Simulation summary

Within DFT-PBEsol, Mo impurity at the Sigma 11 (113) symmetric tilt boundary about [11̄0] in fcc Ir (one solute atom per 0.86 nm²) (remark: the same calculation in r2SCAN missed its lab check) is found to have an E_seg at the most favorable segregation site, relative to a substitutional site in bulk Ir (negative if bound) of -0.05 eV.
S at the Ir(111)/TiN(111) coincidence interface with Ti-terminated TiN (substituting on the most compressed Ir site, one solute atom per 1.02 nm², matched at 16:13 surface cells, rotated by 13.9°, TiN strained by 0.8% and 0.8%) was studied in DFT-r2SCAN (remark: not checked against measurements; an idealized interface, with no sites tried inside the TiN), where its segregation energy relative to a substitutional site in bulk Ir (negative = favorable segregation) equals -0.31 eV.